DFT results

r2SCAN predicts that V₂FeRh₅ (Pbam, No. 55) has a ⟨V_Bader⟩(V) of 9.3 Å^3, a ⟨V_Bader⟩(Fe) of 10.7 Å^3 and a ⟨V_Bader⟩(Rh) of 15.4 Å^3. r2SCAN predicts that La₄NiIn (P2₁/m, No. 11) has an indium 5s occupation number per atom of 1.2, an occupied In 5s band center relative to the Fermi level of -5.25 eV, an indium 5p occupation number per atom of 2.2 and an occupied In 5p band center relative to the Fermi level of -1.19 eV. r2SCAN gives CrV₂Te₄ (C2/m, No. 12) an electric field gradient Vzz at Cr of -1.70 ×10²¹ V/m², a ηQ(Cr) of 0.05, a Cr quadrupolar coupling constant CQ (absolute value) of 6.16 MHz, a max. NQR freq. (Cr) of 3.08 MHz, an electric field gradient Vzz at V of 1.45 ×10²¹ V/m² and a ηQ(V) of 0.10. r2SCAN predicts that ScHfNi (Pnma, No. 62) has a shear modulus G of 42.6 GPa, a Young modulus of 113 GPa, a negative ratio of transverse to axial strain of 0.33, a mass per unit volume of 8.45 g/cm3, a bulk modulus (K) of 108 GPa and a universal anisotropic index of 0.50. r2SCAN gives ScGa₆ (P4/nbm, No. 125) a Bader partial charge averaged over Sc sites of 1.50 e and a Bader partial charge averaged over Ga sites of -0.25 e. r²SCAN+rVV10 predicts that C19H14F3N3 (P-1) has an electron effective mass m* of 8.90 m_0. r2SCAN gives La4NiRh2 (Fdd2) an E_f of -0.52 eV atom⁻¹. r2SCAN predicts that PdPt₅P (P4/mmm, No. 123) has an absorptive part of the interband relative permittivity at 0.5 eV of 104, an absorptive part of the interband relative permittivity at 0.75 eV of 52, an absorptive part of the interband relative permittivity at 1 eV of 36, an absorptive part of the interband relative permittivity at 1.25 eV of 32, an absorptive part of the interband relative permittivity at 1.5 eV of 26 and an absorptive part of the interband relative permittivity at 2 eV of 19. r²SCAN+U gives Sc2HfVO6 (R3) an in-plane (ab) electron effective mass of 4.7 m_0 and an electron effective mass along the c axis of 9.7 m_0. r2SCAN gives Mg₂Pd₃Ga (Cmmm, No. 65) a volume per atom of 15.2 A^3/atom. r2SCAN predicts that FeP₃ (P-1, No. 2) has a Bader partial charge averaged over Fe sites of 0.38 e and a Bader partial charge averaged over P sites of -0.13 e. r2SCAN gives Mg₂In₅Bi (Pbam, No. 55) a Bi quadrupolar coupling constant CQ (absolute value) of 381 MHz and a max. NQR freq. (Bi) of 62.7 MHz.